Simulation summary

According to HSE, Li₂MgZnN₂(11-20) surface [R3m] (6.9 Å slab) has a theoretical lowest direct band-gap energy E_dir of 1.736 eV.
According to HSE, Ba₂HgPSb(0 1 0) surface [P2₁/m] (11.7 Å slab) has a theoretical bandgap of 1.08 eV.